Calculated properties

S8 Se2 Ta2 W3 in No. 8; rVV10; near-Fermi-level density of states (DOS, window half-width ≈ 0.4 eV) 0.277 states/eV per atom
Co3 Ni2 Pd1 in No. 187; DFT-PBEsol; mean atomic volume 11.3 Å^3/atom
Nb1 Rh1 Ta1 Ti1 in No. 99, Au incorporated on the Rh sublattice, 25% Au doping; MVS; near-Fermi-level density of states (DOS, window half-width ≈ 0.4 eV) 0.770 states/eV per atom
PdIn in C2/m; SG4; near-Fermi-level density of states (DOS, window half-width ≈ 0.4 eV) 0.374 states/eV per atom
(101)-oriented L10 VIr surface, 13.1 Å thin film; MS-PBEl; near-Fermi-level density of states (DOS, window half-width ≈ 0.2 eV) 0.803 states/eV per atom
(11-20)-oriented C1 Hf2 N2 V1 surface in No. 156, 7.9 Å thin film; hybrid DFT (HSE06); near-Fermi-level density of states (DOS, window half-width ≈ 0.2 eV) 0.234 states/eV per atom
post-perovskite MgGeO3 in Cmcm, Pt substituting for Ge, 1 in 6; DFT (r2SCAN); substitution energy E_sub 3.41 eV
Hf3 Ir1 Mn2 in No. 123, Co incorporated on the Mn sublattice, site fraction 1/8; PET-OMat-S (machine-learned potential); substitution energy E_sub -0.52 eV
Ni1 Se4 Y5 in No. 87; DFT-PBEsol; mean atomic volume 22.8 Å^3/atom
(100)-oriented Al4 Co1 Ru3 surface in No. 139, 4.2 Å thin film; DFT (r2SCAN); average nearest-neighbor distance 2.468 Å; geometric slab thickness excluding atomic radii 2.326 Å; minimum distance between any two atoms 2.453 Å
Si1 Sr4 Zn3 in No. 25, neutral Zn monovacancy (site 2 of 3), 32 atoms per supercell, pure elements as reference; DFT-PBEsol; E_form 0.96 eV
(101)-oriented Gd1 Sn2 Zn1 surface in No. 129, 11.9 Å thin film; DFT-PBEsol; calculated bandgap energy 0.00 eV
ordered NbAs0.25P0.75 in No. 7, neutral Nb monovacancy (next to 2 As and 4 P), 32 atoms per supercell, pure elements as reference; DFT (r2SCAN); E_form 4.40 eV
Ca1 H4 Pt1 in No. 71; DFT (r2SCAN); mean atomic volume 10.8 Å^3/atom
(010)-oriented Au1 Pd5 surface in No. 12, 12.4 Å thin film; optB88-vdW (remark: doubtful: it includes the strain energy of another functional's geometry); γ_surf 1.85 J/m2
Hf3ZrS2Se6 in P3m1, neutral Se vacancy (site 6 of 6), 36-atom cell; r2SCAN+D3(BJ); mean radial displacement of the defect's first coordination shell (positive outward) 0.305 Å; maximum displacement of a host atom from its unrelaxed position 0.328 Å
Co2 Ni4 Pd1 in No. 166; DFT-PBEsol; formation enthalpy 0.07 eV/atom
Nb1 Ta2 Ti5 in No. 42, neutral Ta antisite on the Nb site, 32 atoms per supercell, pure elements as reference; DFT-PBEsol; E_form 0.03 eV
1T-niobium diselenide in No. 164, Zr incorporated on the Nb sublattice, 25% Zr doping; DFT (r2SCAN); near-Fermi-level density of states (DOS, window half-width ≈ 0.4 eV) 0.528 states/eV per atom
Mo3MnGa2C2 in P3m1, neutral Mo vacancy (site 1 of 3), 32-atom cell; BEEF-vdW; near-Fermi-level density of states (DOS, window half-width ≈ 0.4 eV) 0.489 states/eV per atom; spin polarization around the Fermi energy -15.34 %; net magnetic moment of the simulation cell (spin only) 8.717 μ_B; highest spin magnetic moment among all atomic sites 2.362 μ_B
Al6 As1 In2 Sb7 in No. 156, neutral Sb monovacancy (site 5 of 7), cell size N_atoms = 48; DFT (r2SCAN) (remark: doubtful); net magnetic moment of the simulation cell (spin only) 1 μ_B; highest spin magnetic moment among all atomic sites 0.143 μ_B
Ag2 As2 Si1 in No. 122; MACE-MPA-0 (machine-learned potential); minimum optical phonon frequency ω_min at the Γ point (imaginary modes negative) -36.35 cm⁻¹
Pb7 S1 Se5 Te1 in No. 8, neutral Se monovacancy (site 1 of 5), cell size N_atoms = 42; hybrid DFT (HSE06); calculated widest band gap in the vicinity of the Fermi level 0.664 eV; calculated HOMO-LUMO energy gap ΔE_HL 0.664 eV
Al4 Cu3 Ni1 Rh4 in No. 38; DFT-PBEsol; formation enthalpy -0.25 eV/atom
Ir3 V2 Zn1 in No. 123; rVV10; near-Fermi-level density of states (DOS, window half-width ≈ 0.2 eV) 0.895 states/eV per atom
BaRhTeO6, (11-20) film, about 8 Å thick (on the ordered crystal's own axes), with Se for the outermost O; hybrid DFT (HSE06); near-Fermi-level density of states (DOS, window half-width ≈ 0.2 eV) 0.211 states/eV per atom; spin polarization around the Fermi energy 98.15 %; highest spin magnetic moment among all atomic sites 0.384 μ_B
Al7 Cu1 Y2 in No. 99, neutral Al antisite on the Y site (next to 16 Al), 30 atoms per supercell, pure elements as reference; DFT-PBEsol; E_form 2.85 eV
Sb4Sc3BiSe6Te6 in Pm; HSE06+D3; ΔH_mix relative to Sb2Sc2Se3Te3 (R3m) and Sb2Bi2Se3Te3 (R3m) 11.38 meV atom⁻¹
Co4 Fe1 Ni8 in No. 12; hybrid DFT (HSE06); near-Fermi-level density of states (DOS, window half-width ≈ 0.4 eV) 0.339 states/eV per atom; spin polarization around the Fermi energy -39.57 %; highest spin magnetic moment among all atomic sites 3.309 μ_B
(001)-oriented As3 Ta1 W1 surface in No. 12, 8.0 Å thin film; r2SCAN+SOC (remark: doubtful: it includes the strain energy of another functional's geometry); γ_surf 1.23 J/m2
O4 Rh1 Sr1 in No. 15; DFT-PBEsol (remark: doubtful); mean atomic volume 14.4 Å^3/atom
Rh1 Y1 Zn4 in No. 216, neutral Rh monovacancy, 24 atoms per supercell, pure elements as reference; PET-MAD-S 1.6 (machine-learned potential); E_form 2.62 eV